a single Ta adatom at an A step (with a square microfacet) of Co(0001) / transition-state theory on RPBE (remark: the same calculation in r2SCAN+rVV10 missed its lab check on barriers) / rate per path of hopping on the terrace (25 °C): 1.1e+08 s⁻¹ / rate per path of hopping on the terrace (100 °C): 7.8e+08 s⁻¹ / rate per path of hopping on the terrace (250 °C): 7.5e+09 s⁻¹ / rate per path of hopping on the terrace (400 °C): 2.6e+10 s⁻¹
monoclinic HfO2 (P21/c), Si on Hf's site next to interstitial N, charge 0, spin 1/2, about C1 symmetry, nucleus: N with 1 O at 1.33 Å, 1 Si at 1.87 Å and 2 Hf at 2.32 to 2.77 Å, part of the defect and with the most spin / DD-PBE0 on HSE06 geometries (remark: this charge is never the stable one) / isotropic ¹⁴N hyperfine coupling a: 27.0 MHz / axial ¹⁴N hyperfine coupling b (A∥ = a + 2b): 37.4 MHz / quadrupole coupling eQVzz/h of ¹⁴N: -5.21 MHz / net spin on the atom (in its Voronoi cell): 0.714 electrons
junction of one Al-terminated and one Al<sub>2</sub>-terminated θ-CuAl<sub>2</sub>(110) electrode separated by a layer of C with an areal density of 8.2 atoms nm⁻², layers listed bottom to top, close-packed directions aligned / LAK + Landauer transport (remark: the same calculation in r2SCAN missed its lab check on sharp joins of pure metals; an idealized interface; a lower structure may exist) / specific resistance: 2.96 fΩ m² / mean electron reflection probability: 72.2 % / Landauer conductance per area: 0.2441 ×10¹⁵ S/m²
(110) facet of CsCl-type RuSi, Ru/Si-terminated, with adsorbed NH<sub>2</sub>, in-plane cell area 0.97 nm² / RPBE//rev-vdW-DF2 (remark: not checked against measurements; the surface itself rearranges) / mean formation energy per adsorbate (16.5 per nm², against NH3(g) and H2(g)): 1.16 eV
gaseous Mn(OH)(CO)3⁺, sextet, cation of: tricarbonyl(hydroxo)manganese / ωB97X-D3(BJ) / largest C-Mn-O angle: 127 degrees
V_O + F near the interface of a-SiO<sub>2</sub> on a-InGaZnO<sub>4</sub> (model 2), within non-crystalline InGaZnO<sub>4</sub>, 3.4 Å from interface no. 2 / r²SCAN (remark: one site in one model; includes a wider rearrangement of the stack; a lower structure may be missing; not checked against measurements) / binding energy (positive if bound) relative to a free F atom (Fermi level at the VBM of amorphous InGaZnO4): 4.48 eV / binding energy (positive if bound) relative to a free F atom (Fermi level at mid-gap of amorphous InGaZnO4): 5.23 eV
reaction 2 Co(iPr-dad)2(g) + 9 AlH3(N(CH3)3)(g) → Co2Al9(s) + 9 N(CH3)3(g) + 12 C2H4(g) + 8 HCN(g) + 35/2 H2(g), iPr-dad: 1,4-diisopropyl-1,4-diazabutadiene / optB88-vdW//rev-vdW-DF2 (remark: this method missed its lab check, putting depositions too far uphill) / electronic reaction energy: 19.47 eV / reaction free energy with each gas at 1 bar (200 °C): -7.72 eV / reaction free energy with each gas at 1 bar (300 °C): -12.74 eV / reaction free energy with each gas at 1 bar (400 °C): -17.76 eV
gas-phase oxidative addition of H<sub>2</sub> to IrCl(CO)<sub>2</sub> to form IrH<sub>2</sub>Cl(CO)<sub>2</sub> / ωB97X-D3(BJ) / Hirshfeld charge on the Ir in the first reactant: 0.11 e / H-H distance (reacting bond in the second reactant): 0.76 Å / H-H Mayer bond order (reacting bond in the second reactant): 1.00
an isolated pair of neutral Zn and Y atoms, lowest electronic state found, head-on collision, by centre-of-mass energy / scalar-relativistic PBE0 (remark: not checked against measurements) / distance of closest approach (at 1 eV): 2.248 Å / distance of closest approach (at 3 eV): 1.989 Å / distance of closest approach (at 10 eV): 1.658 Å / distance of closest approach (at 30 eV): 1.357 Å / distance of closest approach (at 100 eV): 1.058 Å / distance of closest approach (at 300 eV): 0.818 Å
c-BN, Mg interstitial (Mg<sub>i</sub>), N<sub>defect</sub> = 1e20 cm^-3, charge state +2, free-carrier scattering omitted / r2SCAN + T-matrix and Boltzmann transport (remark: this method missed its lab check on dopants that give free carriers; the defect's scattering is probably a little low) / mean phonon-defect scattering rate from the force-constant change alone (3 THz): 0.94 ns⁻¹ / mean phonon-defect scattering rate from the force-constant change alone (4 THz): 3.2 ns⁻¹ / mean phonon-defect scattering rate from the force-constant change alone (6 THz): 21 ns⁻¹ / mean phonon-defect scattering rate from the force-constant change alone (8 THz): 95 ns⁻¹ / mean phonon-defect scattering rate from the force-constant change alone (12 THz): 410 ns⁻¹ / mean phonon-defect scattering rate from the force-constant change alone (16 THz): 170 ns⁻¹
pseudomorphic Cu on Ta(110) / rev-vdW-DF2 (remark: the same calculation in r2SCAN+rVV10 missed its lab check on wetting) / energy per atom to add monolayer 1 from the unstrained bulk metal (negative if it wets): -0.21 eV / energy per atom to add monolayer 2 from the unstrained bulk metal: 0.14 eV / energy per atom to add monolayer 3 from the unstrained bulk metal: 0.34 eV / change in surface energy from the first monolayer, against the bulk metal: -0.43 J/m² / binding energy per atom of the first monolayer against free atoms (positive if bound): 3.81 eV / energy per atom to bury the first monolayer under the substrate's top layer: 0.96 eV
interstitial B at the coincidence interface of Al-terminated θ-CuAl2(001) with TiN(001), lowest-energy interstitial site, 1 solute per 0.72 nm², 1:4 surface-cell coincidence, twist 0°, TiN strain 0.3% and 0.3% / r²SCAN (remark: not checked against measurements; an idealized interface, with no sites tried inside the TiN) / segregation energy from an interstitial site in bulk CuAl2 (negative if bound): -0.38 eV